DFT results

rev-vdW-DF2 gives an ordered monolayer of the phosphonic acid C18H39O3P (R-PO(OH)2 → RPO3H* + H*, R = octadecyl, H* on a surface anion) on bare rutile SnO2(110) (2-molecule cell, 4.66 molecules/nm²) (remark: this kind of calculation missed its lab check; sensitive to the slab's thickness; not every molecule is bonded to the surface; protons moved, so the layer isn't quite the equation's product) a molecular layer thickness, taken as the vertical distance from the uncoated surface's top atom to the layer's top atom, H not counted of 20.8 Å. ωB97M-V//ωB97X-D3(BJ) gives the gas-phase dissociation SiF3(acac)⁻ → SiF2(acac) + F⁻ (acac: acetylacetonato) (remark: not checked against measurements) a fragmentation energy at 0 K of 2.91 eV. r2SCAN+rVV10 gives a full inhibitor layer of acetylacetone (enol) (bound by Hacac + OH* → C5H7O2* + H2O) on a-Al$_{2}$O$_{3}$ (7.2 OH/nm²) (1.11 nm² surface unit cell, packing density 3.6 molecules/nm²) (remark: this method missed its lab check on layers' densities and losses; one patch of a glass that a learned potential made; the slab has a lower form) a reaction energy per molecule, averaged over the layer of -0.31 eV and an energy change on re-adsorption of the most loosely bound inhibitor molecule of 0.06 eV. PBEsol + Kubo-Greenwood gives randomly placed Al atoms on Lu sites in Al2Lu (Fd-3m) (5.9 per 100 lattice sites, or 18% of the Lu sites, atoms at rest, averaged over directions) (remark: not checked against measurements) an electrical resistivity in the T → 0 limit of 66.7 uOhm cm and a specific residual resistivity of the defects ρ$_{0}$/c of 11 μΩ cm per % of sites. PBEsol ΔSCF on r2SCAN+rVV10 geometries predicts that an O atom (in C4H10O3P; bonded to H and P) of reacted BuPO3H2 (split into C4H10O3P (on Si) and H (on O)) on dehydrated a-SiO$_{2}$ (strained, exposed Si sites, 1.4 free OH nm⁻²) (areal coverage of 0.69 per square nanometer) (remark: not checked against measurements; one small patch, and a learned potential made the glass; the surface is metastable, as it has a lower form; other products may be lower) has a core-level O 1s binding-energy shift (relative to O bonded to H and P in gaseous BuPO3H2) of 0.29 eV. PBEsol on rescaled r2SCAN geometries predicts that a freestanding 1.72-nm-thick (111)-oriented thin film of zirconium nitride (ZrN) (Fm-3m) (13 layers of atoms, each face ending in zirconium, competing spin-polarized solution with moments summing to 0.54 μB, the largest 0.27 μB) (remark: functionals differ widely on its moments) has a total energy per 13-atom cell referenced to the spin configuration whose moments reach 0.1 μB and add up to 0.2 μB of -0.002 eV. HSE06 (relaxed in HSE06) predicts that hydrogen substituting for oxygen (H_O) in a-InGaZnO$_{4}$ at a low density of 5.53 g/cm³ (remark: a learned potential made the glass; not checked against measurements) has a σ(ΔE) over sites per H for vacancy filling from H$_{2}$(g), q$_{empty}$ = 0, q$_{filled}$ = +1, E$_{F}$ = E$_{CBM}$ of 0.40 eV and a σ(ΔE) over sites per H for vacancy filling from H$_{2}$(g), q$_{empty}$ = +2, q$_{filled}$ = +1, E$_{F}$ = E$_{CBM}$ of 0.43 eV. r²SCAN gives regular Al-O bond near the a-ZrO$_{2}$/a-Al$_{2}$O$_{3}$ interface (1.0 Å into the amorphous Al2O3 from interface 1, total charge 0, reaction: among the atoms of Al-O + HF, a step that breaks Zr-F, Zr-F, O-Al, O-H and Al-O and forms O-H, Al-F and Al-F) (remark: one path at one site in one model; a more direct path may be much lower; an end point may not be fully relaxed; only H's modes are counted, with one too many at the saddle; not checked against measurements) a ZPE correction to E$_{a}$,fwd with ordinary hydrogen (protium) of 0.019 eV, a zero-point correction to the forward migration or reaction barrier for ²H of 0.013 eV, a ΔZPE‡_rev (H) of 0.008 eV, a ΔE$_{ZPE}$,rev (D) of 0.006 eV, a change in reaction energy due to zero-point energy, for hydrogen of 0.011 eV and a zero-point energy correction to the reaction energy, with deuterium of 0.008 eV. rev-vdW-DF2//r2SCAN+rVV10 predicts that the reaction I* + H* → HI(g) (recombinative desorption) at the two atoms of one dimer (Ge-I and Ge-H) on Si(001)-(2×1):H surface, apart from the reacting sites (2.36 nm² slab cell) (remark: r2SCAN+rVV10 missed its lab check on barriers; a lower path may exist; a spin crossing wasn't calculated) has an activation energy of 2.20 eV, a barrier for the back reaction out of an intermediate of 0.30 eV and an effective energy barrier including the desorption step (largest climb from any state to any later state) of 2.23 eV. RPBE ΔSCF on r2SCAN+rVV10 geometries gives a surface Ru atom (bonded to 9 Ru, and to C of the adsorbate; level with the adsorbate-free surface's top heavy atom; one of 3 alike) beside reacted AlMe2(OiPr) (split into C4H10AlO (on Ru) and CH3 (on Ru)) on pristine ruthenium (0001) substrate (areal coverage of 0.99 per square nanometer) (remark: its lab check passed, but had no case like this; other products may be lower) a Ru 3d5/2 binding energy (referenced to the Fermi level, calibrated to one measured line) of 279.79 eV and a Ru 3d5/2 chemical shift referenced to the substrate's own Ru 3d5/2 line of -0.21 eV. r2SCAN+rVV10 gives a free-standing (-201) film of 6 cation layers cut from β (C2/m) Ga2O3 (indexed on a 12.2 × 3.0 × 5.8 Å cell, 2×1 cell, with 1 × (O replaced by 2 F) on each face per 45 Å² cell) (remark: not checked against measurements) a (d_1,2 − d$_{bulk}$)/d$_{bulk}$ for cation planes numbered from the surface (mean over both sides of the slab) of -8.6 %, a (d_2,3 − d$_{bulk}$)/d$_{bulk}$ for cation planes numbered from the surface (mean over both sides of the slab) of 1.4 % and a (d_3,4 − d$_{bulk}$)/d$_{bulk}$ for cation planes numbered from the surface (mean over both sides of the slab) of 1.1 %. transition-state theory on RPBE//r2SCAN+rVV10 gives the reaction SiCl2* → SiCl* + Cl* (decomposition of an adsorbed fragment; the group's Cl moves to a surface Si atom that is two bonds from its site) bridging the two atoms of one dimer (Si and Si) on otherwise clean silicon (001)-(2×1) surface (2.36 nm² slab cell) (remark: r2SCAN+rVV10 missed its lab check on barriers; a state with two lone dangling bonds may have a lower, spin-polarized form) a log10 k (k in s⁻¹) at 400 °C of 7.9, a log10 k (k in s⁻¹) at 600 °C of 9.0, a log10 k (k in s⁻¹) at 800 °C of 9.7 and a log10 k (k in s⁻¹) at 1000 °C of 10.1. ωB97X-D3(BJ) predicts that gaseous OsO3F⁺ (singlet, cation of: fluorotrioxoosmium) has a ZPVE of 0.355 eV, an ω$_{min}$ (harmonic) of 252 cm-1 and a highest ν$_{harm}$ of 1143 cm-1. LAK + Boltzmann transport with a constant mean free path predicts that Zr2NiP (P21/m) (r2SCAN structure, axes b < a < c) (remark: the same calculation in r2SCAN missed its lab check; so anisotropic that a polycrystal's value can lie far from the mean) has an apparent carrier concentration from the magnitude of the mean Hall coefficient at 295 K of 6.76 ×10²² cm⁻³ and a Hall mobility per nm of mean free path at 295 K of 0.484 cm²/Vs. rev-vdW-DF2 gives the O-transfer step from adsorbed MoO$_{2}$F to the Mo(321) surface, MoO$_{2}$F* → MoOF* + O* (remark: this method puts whole depositions too far uphill) a ΔE$_{r}$ (each adsorbed species calculated separately) of -0.37 eV. r2SCAN-D4//ωB97X-D3(BJ) gives the electron-induced breakup of a free CH$_{2}$FCH$_{2}$ molecule into structurally rearranged CH$_{2}$FCH⁺, a neutral hydrogen atom and 2 outgoing electrons (parent molecule: 2-fluoroethyl radical) (remark: not checked against measurements) a thermochemical threshold at 0 K of 11.54 eV.